## hydroxylated monoclinic HfO2(-111), with 2.3 terminal OH and 2.3 bridging OH per nm², then modified (added HCl: 0.8 per nm²), recoil ejection of Cl from the surface, kick along the outward normal to the Cl atom, which has 1 Cl-Hf bond to the surface and is outermost, 1.31 nm² cell at 0 K
r2SCAN results
d(Cl–Hf) for the bond to the surface before the kick: 2.49 angstrom
net Bader charge of the kicked chlorine atom prior to recoil: -0.71 e
avg. Bader charge (bonded Hf neighbors, pre-kick): 2.64 e